First-principles data

1. a-InGaZnO4 (low density, 5.53 g/cc), Zn atom (bonded to 4 O at 1.94 to 1.98 Å), quenched structure 6, no defects: r²SCAN (remark: such values missed their lab check; a learned potential made the glass) quadrupole coupling C_Q of ⁶⁷Zn -7.6 MHz, field-gradient asymmetry η 0.77
2. amorphous oxide of In and Zn in the atomic ratio 1:3, Zn atom (bonded to 4 O at 1.86 to 2.08 Å), quenched structure 4, no defects: LAK on r2SCAN geometries (remark: such values missed their lab check; a learned potential made the glass) quadrupole coupling C_Q of ⁶⁷Zn -28.2 MHz
3. amorphous In-Ga-Zn-O (In:Ga:Zn = 2:1:2), Zn atom (bonded to 4 O; 3.95 Å from the defect) at an O vacancy holding one H (charge -1; as H on metal; the missing O was bonded to 1 In, 1 Ga and 1 Zn; nearest metals Ga at 1.8 Å, Zn at 2.0 Å, In at 2.5 Å, Zn at 3.0 Å and Zn at 3.3 Å): HSE06 on r2SCAN geometries (remark: such values missed their lab check; a learned potential made the glass; it may ionize in a larger cell; metals trap two of the electrons, and in HSE06 such forms are almost never as stable as charge +1; includes a lasting rearrangement of the glass) quadrupole coupling C_Q of ⁶⁷Zn 18.5 MHz
4. amorphous In-Ga-Zn-O (In:Ga:Zn = 3:1:2), Zn atom (bonded to 4 O at 1.95 to 2.08 Å), quenched structure 1, no defects: LAK on r2SCAN geometries (remark: such values missed their lab check; a learned potential made the glass) quadrupole coupling C_Q of ⁶⁷Zn -18.0 MHz
5. amorphous In-Ga-Zn-O (In:Ga:Zn = 2:2:1), Zn atom (bonded to 5 O; 2.91 Å from the defect) at interstitial H (charge -1; as a hydroxyl; nearest metals Ga at 2.3 Å, Ga at 2.8 Å, In at 2.9 Å, Zn at 2.9 Å and In at 3.3 Å): LAK on r2SCAN geometries (remark: such values missed their lab check; a learned potential made the glass; metals trap two of the electrons, and in HSE06 such forms are almost never as stable as charge +1; includes a lasting rearrangement of the glass) quadrupole coupling C_Q of ⁶⁷Zn -20.4 MHz
6. amorphous In-Ga-Zn-O (In:Ga:Zn = 1:3:6), Zn atom (bonded to 4 O and 1 H; to 4 O without the defect; 1.83 Å from the defect) at an O vacancy holding one H (charge -1; as H on metal; the missing O was bonded to 1 In and 2 Zn; nearest metals Zn at 1.8 Å, In at 2.1 Å, Zn at 2.8 Å, Zn at 2.8 Å and Zn at 3.0 Å): LAK on r2SCAN geometries (remark: such values missed their lab check; a learned potential made the glass; it may ionize in a larger cell; metals trap two of the electrons, and in HSE06 such forms are almost never as stable as charge +1) quadrupole coupling C_Q of ⁶⁷Zn -10.9 MHz
7. amorphous In-Ga-Zn-O (In:Ga:Zn = 1:2:1), Zn atom (bonded to 4 O; to 5 O without the defect; 3.59 Å from the defect) at an O vacancy holding one H (charge -1; as H on metal; the missing O was bonded to 1 In and 2 Ga; nearest metals Ga at 1.9 Å, In at 2.5 Å, Ga at 2.7 Å, In at 3.0 Å and In at 3.6 Å): HSE06 on r2SCAN geometries (remark: such values missed their lab check; a learned potential made the glass; metals trap two of the electrons, and in HSE06 such forms are almost never as stable as charge +1; includes a lasting rearrangement of the glass) quadrupole coupling C_Q of ⁶⁷Zn 36.8 MHz
8. amorphous In-Ga-Zn oxide (In:Ga:Zn = 1:1:2), Zn atom (neighbours O at 1.93, 2.02, 2.02 and 2.03 Å; nearest metal Zn at 2.93 Å; 3.92 Å from the defect) at interstitial H (charge +1; as a hydroxyl; nearest metals Zn at 2.3 Å, In at 2.5 Å, Zn at 2.6 Å, In at 2.7 Å and Zn at 3.2 Å): r²SCAN (remark: such values missed their lab check; a learned potential made the glass) quadrupole coupling C_Q of ⁶⁷Zn 17.0 MHz, field-gradient asymmetry η 0.60